Calculated properties

With SevenNet-0 (machine-learned potential), we obtain for LaNbSe4 (lanthanum niobium selenide) (space group C2/c) a bulk modulus B of 47 GPa. With r²SCAN, we obtain for ScSe (scandium selenide) (space group Fm-3m) (lattice parameters set to ScS values) a bulk modulus B of 155 GPa. Calculations on Hf2TaC2N (space group P3m1) with PET-OMAD-S (machine-learned potential) yield a bulk modulus B of 261 GPa. Calculations on antiperovskite La3InN (space group Pm-3m) with GGA-PBEsol yield a bulk modulus B of 72 GPa. Calculations on Ti2TaWN2 (titanium tantalum tungsten nitride) (space group P4mm) with GGA-PBEsol yield a bulk modulus B of 239 GPa. Calculations on rocksalt NaF (space group Fm-3m) (at a pressure of 6 GPa) with GGA-PBEsol yield a bulk modulus B of 77 GPa. Experiment gives NaF (Fm-3m) at ambient pressure a bulk modulus of 46.5 GPa (ultrasonic). Calculations on HfZn3 intermetallic (space group Fm-3m) with GGA-PBEsol yield a bulk modulus B of 112 GPa. With GGA-PBEsol, we obtain for Li2CN2 (space group I4/mmm) (under uniaxial strain of +2% in the [001] direction) a bulk modulus B of 50 GPa.